{"formula": "Ta at the Σ5 (001) twist grain boundary in bcc Mo", "case": "substituting for Mo, 2.01 solute atoms per nm²", "xc": "PBEsol + Landauer transport", "remark": "the same calculation in r2SCAN missed its lab check on pure metals' clean boundaries; may not be converged", "specific resistance added to the clean boundary's [fΩ m²]": 0.040, "specific resistance [fΩ m²]": 1.11, "mean electron reflection probability [%]": 58.6, "Landauer conductance per area [×10¹⁵ S/m²]": 0.5269}
{"formula": "Mn at the Σ17 (410)[001] symmetric tilt grain boundary in fcc Cu", "case": "occupying Cu lattice sites, 1.26 solutes per nm²", "xc": "LDA + Landauer transport", "remark": "the same calculation in r2SCAN missed its lab check on pure metals' clean boundaries; the functionals differ widely on the added resistance; what a magnetic solute adds depends strongly on the functional; may not be converged", "specific resistance added to the clean boundary's [fΩ m²]": 0.038, "specific resistance [fΩ m²]": 0.163, "mean electron reflection probability [%]": 15.6, "Landauer conductance per area [×10¹⁵ S/m²]": 0.9606}
{"formula": "Al-site Si in the Σ5 (310)/[001] symmetric tilt GB of RuAl with the CsCl structure", "case": "solute coverage 3.55 atoms/nm²", "xc": "r2SCAN + Landauer transport", "remark": "this method missed its lab check on pure metals' clean boundaries; may not be converged", "specific resistance added to the clean boundary's [fΩ m²]": 0.21, "specific resistance [fΩ m²]": 2.60, "mean electron reflection probability [%]": 77.3, "Landauer conductance per area [×10¹⁵ S/m²]": 0.2969}
{"formula": "B at the (221)[1-10] Σ9 STGB of fcc Ir", "case": "interstitial segregant, 4.51 atoms/nm² of boundary", "xc": "PBEsol + Landauer transport", "remark": "the same calculation in r2SCAN missed its lab check on pure metals' clean boundaries; may not be converged", "specific resistance added to the clean boundary's [fΩ m²]": 0.036, "specific resistance [fΩ m²]": 0.646, "mean electron reflection probability [%]": 56.1, "Landauer conductance per area [×10¹⁵ S/m²]": 0.8675}
{"formula": "Mo at the (11-22)[1-100] symmetric tilt grain boundary in hcp Ru", "case": "occupying Ru lattice sites, 1.06 solutes per nm²", "xc": "r2SCAN + Landauer transport", "remark": "this method missed its lab check on pure metals' clean boundaries; may not be converged", "specific resistance added to the clean boundary's [fΩ m²]": 0.032, "specific resistance [fΩ m²]": 0.424, "mean electron reflection probability [%]": 41.6, "Landauer conductance per area [×10¹⁵ S/m²]": 0.9814}
{"formula": "C impurity on an interstitial site at the 35.4° Σ27 (1 -4 1)/(-11 -4 5) asymmetric boundary in bcc W", "case": "position 1 in the MLIP stability order of 77 sites (most stable = 1), coverage of 0.78 solute atoms per nm²", "xc": "PBEsol + Landauer transport", "remark": "the same calculation in r2SCAN missed its lab check on pure metals' clean boundaries; the solute changed the boundary's structure", "specific resistance added to the clean boundary's [fΩ m²]": 0.068, "specific resistance [fΩ m²]": 1.43, "mean electron reflection probability (incident from the (1 -4 1) grain) [%]": 57.8, "mean electron reflection probability (incident from the (-11 -4 5) grain) [%]": 56.9, "Landauer conductance per area [×10¹⁵ S/m²]": 0.4004}
{"formula": "Cl substituting for Co at the Σ9 (221)[1-10] symmetric tilt grain boundary in fluorite CoSi2", "case": "solute coverage 2.36 atoms/nm²", "xc": "r2SCAN + Landauer transport", "remark": "this method missed its lab check on pure metals' clean boundaries; the solute changed the boundary's structure; may not be converged", "specific resistance added to the clean boundary's [fΩ m²]": 1.59, "specific resistance [fΩ m²]": 3.57, "mean electron reflection probability [%]": 74.4, "Landauer conductance per area [×10¹⁵ S/m²]": 0.2081}
{"formula": "Ru substitutionals on Ti sites at the (011) TB in C54 TiSi2", "case": "coverage of 3.53 solute atoms per nm², with c the longest axis and a the shortest", "xc": "r2SCAN + Landauer transport", "remark": "this method missed its lab check on pure metals' clean boundaries; the solute hardly binds there; the solute's site lies off the boundary plane; may not be converged", "specific resistance added to the clean boundary's [fΩ m²]": 1.93, "specific resistance [fΩ m²]": 2.75, "mean electron reflection probability [%]": 62.7, "Landauer conductance per area [×10¹⁵ S/m²]": 0.2279}
{"formula": "Si substituting for Al at the Σ3 (112)[1-10] symmetric tilt grain boundary in L12 Al3Sc", "case": "1.22 solute atoms per nm²", "xc": "r2SCAN + Landauer transport", "remark": "this method missed its lab check on pure metals' clean boundaries; may not be converged", "specific resistance added to the clean boundary's [fΩ m²]": -0.030, "specific resistance [fΩ m²]": 1.75, "mean electron reflection probability [%]": 49.5, "Landauer conductance per area [×10¹⁵ S/m²]": 0.2837}
{"formula": "W substituting for Ni at the (110) twin boundary in MnP-type NiSi", "case": "2.94 solute atoms per nm²", "xc": "LAK + Landauer transport", "remark": "the same calculation in r2SCAN missed its lab check on pure metals' clean boundaries; may not be converged", "specific resistance added to the clean boundary's [fΩ m²]": 0.72, "specific resistance [fΩ m²]": 1.91, "mean electron reflection probability [%]": 53.4, "Landauer conductance per area [×10¹⁵ S/m²]": 0.2796}
{"formula": "Cu in the Σ = 5 (210) symmetric tilt boundary of fcc Al, tilt axis [001]", "case": "interstitial segregant, 2.8 atoms/nm² of boundary", "xc": "PBEsol + Landauer transport", "remark": "the same calculation in r2SCAN missed its lab check on pure metals' clean boundaries; may not be converged", "specific resistance added to the clean boundary's [fΩ m²]": -0.014, "specific resistance [fΩ m²]": 0.372, "mean electron reflection probability [%]": 35.7, "Landauer conductance per area [×10¹⁵ S/m²]": 0.9600}
{"formula": "Ti at the Σ11 (113)[1-10] symmetric tilt grain boundary in fcc Rh", "case": "substituting for Rh, 1.19 solute atoms per nm²", "xc": "PBEsol + Landauer transport", "remark": "the same calculation in r2SCAN missed its lab check on pure metals' clean boundaries; may not be converged", "specific resistance added to the clean boundary's [fΩ m²]": 0.047, "specific resistance [fΩ m²]": 0.248, "mean electron reflection probability [%]": 36.8, "Landauer conductance per area [×10¹⁵ S/m²]": 1.484}
{"formula": "NiAl (CsCl structure) Σ3 (112)[1-10] STGB containing Mo substituted for Ni", "case": "solute coverage 2.49 atoms/nm²", "xc": "LAK + Landauer transport", "remark": "the same calculation in r2SCAN missed its lab check on pure metals' clean boundaries; may not be converged", "specific resistance added to the clean boundary's [fΩ m²]": 0.453, "specific resistance [fΩ m²]": 0.759, "mean electron reflection probability [%]": 44.3, "Landauer conductance per area [×10¹⁵ S/m²]": 0.5831}
{"formula": "asymmetric (-5 -3 4)/(-3 2 1) grain boundary (misorientation 31°) in θ-CuAl2 decorated with C interstitials", "case": "position 13 in the MLIP stability order of 95 sites (most stable = 1), coverage of 0.91 solute atoms per nm²", "xc": "r2SCAN + Landauer transport", "remark": "this method missed its lab check on pure metals' clean boundaries", "specific resistance added to the clean boundary's [fΩ m²]": 0.067, "specific resistance [fΩ m²]": 1.07, "mean electron reflection probability (incident from the (-5 -3 4) grain) [%]": 51.0, "mean electron reflection probability (incident from the (-3 2 1) grain) [%]": 49.5, "Landauer conductance per area [×10¹⁵ S/m²]": 0.4713}
{"formula": "aluminum in place of iridium at an asymmetric 52.2° Σ75 (3 -4 0)/(2 -11 10) grain boundary in IrAl with the CsCl structure", "case": "most favorable arrangement found at an antisite density of 1.49 nm⁻²", "xc": "r2SCAN + Landauer transport", "remark": "this method missed its lab check on pure metals' clean boundaries; includes any change in the boundary's own structure; may not be converged", "specific resistance added to the clean boundary's [fΩ m²]": -1}